Computed values

Calculations on MgZnSn2O6 in R3 with rigid-ion Morse (force field) yield an isotropic shear modulus μ (Hill approximation) of 64.34 GPa, a Hill Young's modulus E$_H$ of 168.8 GPa, a stiffness matrix element C11 of 288.3 GPa, a stiffness matrix element C12 of 115.1 GPa, a stiffness matrix element C13 of 81.46 GPa and a stiffness matrix element C33 of 228.0 GPa.

With PET-MAD-S 1.6 (machine-learned potential), we obtain for Y2Sc3N5 in C2/m an isotropic shear modulus μ (Hill approximation) of 138.6 GPa and a Hill Young's modulus E$_H$ of 325.6 GPa.

With DFT (LDA), we obtain for BCT-zinc monoxide an isotropic shear modulus μ (Hill approximation) of 27.71 GPa, a Hill Young's modulus E$_H$ of 78.41 GPa and a total energy per atom referenced to the wurtzite (B4) structure of 48.12 meV/atom. Experiment gives ZnO (P63mc) a shear modulus of 44.3 GPa and a Young's modulus of 123.6 GPa (single crystal, 298 K).

With MACE-MPA-0 (machine-learned potential), we obtain for Ge$_2$Sn$_4$S$_3$Se$_3$ in #10 an isotropic shear modulus μ (Hill approximation) of 23.21 GPa, a Hill Young's modulus E$_H$ of 61.14 GPa, a Hill-averaged Poisson ratio of 0.317, an isotropic aggregate V$_P$ of 4.031 km/s, a transverse acoustic velocity v$_T$ in polycrystalline form of 2.086 km/s and a Debye temperature derived from elastic moduli of 238.6 K.

With PET-OMat-S (machine-learned potential), we obtain for Cd5Zn3SSe7 in R3m an isotropic shear modulus μ (Hill approximation) of 18.79 GPa, a Hill Young's modulus E$_H$ of 49.91 GPa, a stiffness matrix element C11 of 76.01 GPa, a stiffness matrix element C12 of 34.29 GPa, a stiffness matrix element C13 of 31.73 GPa and a stiffness matrix element C33 of 89.32 GPa.

With MACE-MPA-0 (machine-learned potential), we obtain for Ge3C in P3m1 an isotropic shear modulus μ (Hill approximation) of 39.71 GPa, a Hill Young's modulus E$_H$ of 105.8 GPa, a stiffness matrix element C11 of 147.8 GPa, a stiffness matrix element C12 of 80.02 GPa, a stiffness matrix element C13 of 71.66 GPa and a stiffness matrix element C33 of 210.1 GPa.

Calculations on Cd$_4$Hg$_2$Se$_3$Te$_3$ in #156 with Stillinger-Weber (force field) yield an isotropic shear modulus μ (Hill approximation) of 21.31 GPa, a Hill Young's modulus E$_H$ of 55.56 GPa, a stiffness matrix element C11 of 76.75 GPa, a stiffness matrix element C12 of 33.75 GPa, a stiffness matrix element C13 of 30.37 GPa and a stiffness matrix element C33 of 81.68 GPa.

Calculations on SmTiO2S in P4/mmm with MACE-MPA-0 (machine-learned potential) yield an isotropic shear modulus μ (Hill approximation) of 51.70 GPa, a Hill Young's modulus E$_H$ of 138.9 GPa, a stiffness matrix element C11 of 283.1 GPa, a stiffness matrix element C12 of 158.9 GPa, a stiffness matrix element C13 of 74.34 GPa and a stiffness matrix element C33 of 199.8 GPa.